Simulation summary

LaTa₂Ge₂ in #139
functional: r²SCAN
B0: 126 GPa

Ca3Au4Ga4 in Immm
functional: r²SCAN
B0: 77 GPa

Sr2NiZn in R3m
functional: r2SCAN+rVV10
B0: 26 GPa

Cd₂BeO₃ in #36
functional: r²SCAN
B0: 138 GPa

Cd₂Zn in #225
functional: r²SCAN
B0: 56 GPa

K₂SrZn₂O₄ in #52
functional: r²SCAN
B0: 68 GPa

Sr₃MgGe₂O₈ in #15
functional: r²SCAN
B0: 97 GPa

ordered Mg₀.₈₇₅Cd₀.₁₂₅ in #187
functional: r²SCAN
B0: 42 GPa

Cd₂Ga₂Se₅ in #4
functional: r²SCAN
B0: 36 GPa

RuCd₃In₈Sn₄As₁₆ in #119
functional: r2SCAN+rVV10
B0: 59 GPa

PtGeSe in #29
functional: r²SCAN
B0: 134 GPa

TlSbO3 in R-3
functional: r²SCAN
B0: 31 GPa

KCuSe₄ in #19
functional: r2SCAN+rVV10
B0: 23 GPa

Sc₃Pt₂In₃ in #63
functional: r²SCAN
B0: 93 GPa

CaCo2O4 in Pmmn
functional: r2SCAN+U
B0: 164 GPa

CaSiH in R-3m
functional: r²SCAN
B0: 58 GPa

Sr2Zn3 in Cmcm
functional: r²SCAN
B0: 31 GPa

CaPtO3 in Cmcm
functional: r²SCAN
B0: 170 GPa

Ho3Co2Ge4 in C2/m
functional: r²SCAN
B0: 102 GPa

Y₆Bi₁₇TiO₃₆ in #1
functional: r²SCAN
B0: 49 GPa

Ni₈GaB₁₅O₃₂ in #1
functional: r2SCAN+U
B0: 203 GPa

Rh₂VSn in #139
functional: r²SCAN
B0: 192 GPa

PdIn₃₁Sb₃₂ in #215
functional: r2SCAN+rVV10
B0: 46 GPa

Ca₂W₃O₈ in #8
functional: r2SCAN+U
B0: 147 GPa